Calculated properties

Task: estimate the B3PW91 result for BaCu2O2 [No. 141] (+2% axial strain in the [001] direction).
Answer: calculated energy gap 3.26 eV

Task: estimate the HSE06 result for In2AlSe4 [No. 121].
Answer: calculated energy gap 0.00 eV

Task: estimate the r2SCAN result for AlB2-type ZrB2 [P6/mmm] (-3% uniaxial strain along [1-100], other dimensions held).
Answer: calculated energy gap 0.00 eV

Q: What does mBEEF give for Rb2FeF5 [No. 123]?
A: The calculated energy gap is 2.42 eV.